DFT results

r2SCAN+D4 gives orthorhombic BiThO<sub>3</sub>(IO<sub>3</sub>) (Pca2<sub>1</sub>, orthorhombic) (remark: without LO-TO splitting) a highest optical phonon frequency at Γ of 781 cm-1.
PBEsol predicts that orthorhombic Nb<sub>2</sub>Cd (Fmmm, orthorhombic) has an ω<sub>log</sub> of 16.4 meV, a clean-limit London penetration depth of 44 nm, a ξ<sub>clean</sub> of 119 nm, a relative spread of the superconducting gap Δ<sub>k</sub> across the Fermi surface of 64 %, a λ × mean-squared phonon energy of 217 meV² and a depairing critical current density in the clean limit of 44 MA/cm².
PBEsol gives tetragonal Pt<sub>2</sub>ZnGa<sub>2</sub>Si (P-4m2, tetragonal) (wavelength: 532, thickness: 10) a chroma √(a*² + b*²) of 25, a flat-surface solar absorptance of 26 %, a visible light transmittance of a film 10 nm thick of 48 %, a hyperbolic bandwidth of 0.00 eV and a reflectance contrast between polarisations at 532 nm of 9 points.
r2SCAN predicts that orthorhombic Rb<sub>2</sub>CoH<sub>5</sub> (Cmcm, orthorhombic) has a density ρ of 3.03 g/cm³ and a crystal binding energy relative to isolated atoms of 2.44 eV/atom.
r2SCAN+D4 predicts that ArAs2 (P63/mmc) has a V/N of 30.4 A^3/atom.
r2SCAN+rVV10 gives defect chalcopyrite HgAl<sub>2</sub>S<sub>4</sub> a pressure derivative of the average refractive index (dn/dP) of 12.20 10⁻³ per GPa, a max. stress optical coefficient (SOC) of 26.62 per TPa and a highest AO figure of merit for longitudinal acoustic waves of 12.9 10⁻¹⁵ s³/kg.
Boltzmann equation in r2SCAN+rVV10 gives tetragonal Rb<sub>2</sub>Li<sub>2</sub>TiTe<sub>4</sub> (P4<sub>2</sub>/mcm, tetragonal) (temperature: 300) a lattice thermal conductivity (κ<sub>xx</sub> + κ<sub>yy</sub> + κ<sub>zz</sub>)/3 at 300 K (r2SCAN, BTE) of 0.54 W m⁻¹ K⁻¹.
r2SCAN gives rhombohedral Sr<sub>3</sub>SbAs (R-3, rhombohedral) a calculated Kane parameter E<sub>p</sub> for the transition across the lowest direct bandgap of 2.28 eV and a calculated absorption onset offset E<sub>onset</sub> − E<sub>g</sub> of 0.19 eV.
HSE06 gives Cs4ThO4 (P42/nmc) a calculated energy band gap of 3.78 eV.
r2SCAN+rVV10 gives monoclinic Sr(N<sub>3</sub>)<sub>2</sub> (C2/m, monoclinic) a V/N of 14.9 A^3/atom.
r2SCAN+rVV10 predicts that orthorhombic InSBr (Pmmn, orthorhombic) has a conduction-band density of states effective mass of 0.72 mₑ, an effective electron mass m<sub>n</sub>* in the direction of lowest mass of 0.32 mₑ, a m*<sub>e</sub> along the heaviest axis of 0.98 mₑ, an energy separation to the next conduction band at the CBM of 0.06 eV, a m*<sub>DOS</sub>,h of 2.24 mₑ and a m<sub>h</sub>* along the lightest direction of 0.40 mₑ.
r2SCAN gives hexagonal La<sub>2</sub>O<sub>2</sub>S a static dielectric constant κ of 16.1.